Calculated properties

ordered Cd0.5Hg0.5S0.5Te0.5 in R3m, aluminum at the cadmium position, site fraction 1/7
functional: MACE-MPA-0 (machine-learned potential)
substitution energy: -0.60 eV

Ir2SbAsS2 in P21, silicon at the antimony position, site fraction 1/4
functional: PET-OMat-S (machine-learned potential)
substitution energy: -0.31 eV

ordered MoS0.75Te1.25 in Cm, chlorine at the sulfur position (site 3 of 3), site fraction 1/6
functional: rVV10
substitution energy: 0.76 eV

ordered Sn0.5Ge0.5 in P63mc, arsenic at the germanium position, site fraction 1/18
functional: DFT-LDA
remark: doubtful: it includes the strain energy of another functional's geometry
substitution energy: 0.24 eV

CuIn2Al3O8 in P1, mercury at the indium position (site 2 of 2), site fraction 1/4
functional: RPBE
remark: doubtful: it includes the strain energy of another functional's geometry
substitution energy: 2.04 eV

zinc-blende CdTe, antimony at the tellurium position, site fraction 1/16
functional: DFT-LDA
substitution energy: 1.39 eV

Ba3In2O5F2 in I4/mmm, Cd substituting for In, 1 in 4
functional: r²SCAN
remark: doubtful: it includes the strain energy of another functional's geometry
substitution energy: 2.88 eV

PbSi5Ge6 in P3m1, arsenic at the germanium position (site 2 of 6), site fraction 1/18
functional: LAK
remark: doubtful: it includes the strain energy of another functional's geometry
substitution energy: 0.74 eV

Mg2GeHfO6 in R3, Bi substituting for Hf, 1 in 4
functional: r²SCAN+D3(BJ)-ATM
remark: doubtful: it includes the strain energy of another functional's geometry
substitution energy: 8.51 eV

ordered Ga0.625Al0.375Se in P3m1, cadmium at the aluminum position (site 2 of 3), site fraction 1/12
functional: r²SCAN+rVV10
remark: doubtful: it includes the strain energy of another functional's geometry
substitution energy: 1.33 eV

Mg4TeO7 in F-43m, aluminum at the magnesium position, site fraction 1/8
functional: GGA-PBEsol
remark: doubtful
substitution energy: -1.60 eV

SnSi5Ge6 in C2, antimony at the tin position, site fraction 1/4
functional: DFT-LDA
remark: doubtful: it includes the strain energy of another functional's geometry
substitution energy: 0.68 eV